crystal	space group	case	method	remark	result	expt.
Al1 Ta1	Cmmm	-	DFT (PBEsol)	doubtful: it includes the strain energy of another functional's geometry	enthalpy of formation -0.22 eV atom⁻¹	Al1 Ta1 (phase not stated): formation enthalpy -19.2 kcal/mol (298 K)
Co (cobalt metal)	-	film with its surfaces parallel to the (110) planes, roughly 9 Å in thickness, outermost Co sites occupied by Ir	DFT (PBEsol)	-	magnetization M 1.24 μB per atom	-